Calculations on GeTaCSn (P3m1) with GGA-PBE (remark: doubtful: it includes the strain energy of another functional's geometry) yield a formation energy of 0.74 eV/atom.

With PET-MAD-S 1.6+D3(BJ) (machine-learned potential), we obtain for In<sub>2</sub>GaAl<sub>3</sub>N<sub>6</sub> (P31m) (P31m order with 33% unlike pairs) a formation energy of -0.93 eV/atom.

With r²SCAN, we obtain for PdFe (Pm-3m) (remark: not the ground state; doubtful: it includes the strain energy of another functional's geometry) a formation energy of 0.00 eV/atom.

Calculations on C11b Hf<sub>2</sub>Cu with r²SCAN yield a formation energy of -0.15 eV/atom.

With PBE+U, we obtain for K<sub>2</sub>NiFeF<sub>7</sub> (Imma) a formation energy of -2.78 eV/atom.

Calculations on SnO<sub>2</sub> (C2/m) with DFT-LDA yield a formation energy of -1.77 eV/atom. In experiments on SnO2 (tetragonal, P42/mnm), the formation enthalpy is -577.6 kJ/mol, or -1.995 eV/atom (298.15 K).

Calculations on willemite-II Si<sub>3</sub>N<sub>4</sub> with PET-MAD-S 1.6 (machine-learned potential) yield a formation energy of -1.21 eV/atom. As measured, Si3N4 (β, P63) has a formation enthalpy of -852 kJ/mol.

With PET-OMAD-S (machine-learned potential), we obtain for InGa<sub>2</sub>Sb<sub>3</sub> (P3m1) a formation energy of -0.09 eV/atom.